Computed values

1. tetragonal SrScB$_{4}$C$_{4}$ (#83), tungsten-on-scandium substitution (WSc), 1 in 4: optB88-vdW (remark: doubtful: it includes the strain energy of another functional's geometry) substitution energy 4.93 eV
2. orthorhombic PtPdCo$_{2}$ (#47), (110)-oriented surface, 6.5 Å film: r²SCAN+rVV10 magnetic moment 1.25 μB per atom
3. hexagonal palladium(II) selenide (#194), (11$\bar{2}$0)-oriented surface, 7.6 Å film: DFT-r2SCAN work function 5.20 eV
4. In2GaAl3N6 (P3m1), Se substituting for N (site 6 of 6), 16.7% Se: HSEsol calculated gap between filled and empty levels 0.000 eV